Simulation summary

| formula | symmetry | method | remark | result | measured |
|---|---|---|---|---|---|
| rhombohedral BiFeO3 | - | B3LYP | - | heat of formation -1.45 eV atom⁻¹ | - |
| zinc blende AlP | F-43m, No. 216 | rVV10 | - | Γ-point TO mode frequency 423 1/cm | zone-centre TO phonon 54.6 meV (300 K) |
| chalcopyrite ZnSnP2 | - | r2SCANh | of the electrons alone, at long wavelengths | real part of the refractive index 3.12; Δn 0.00840 | - |
| crednerite CuMnO2 | - | DFT-r2SCAN | - | heat of formation -1.50 eV atom⁻¹ | - |
| cubic LaB6 | Pm-3m, No. 221 | B3LYP | - | heat of formation -0.59 eV atom⁻¹ | formation enthalpy -400.4 kJ/mol (298 K, solution calorimetry in Pt) |
| chalcopyrite CuAlS2 | - | MS2 | - | heat of formation -0.86 eV atom⁻¹ | - |
| orthorhombic YGa | Cmcm, No. 63 | DFT-HSE06 | - | net magnetization 0.09 μB per atom | - |
| 1T-ZrS2 | P-3m1, No. 164 | DFT-PBE | the highest of several in any direction | zone-center LO phonon frequency 333 1/cm | - |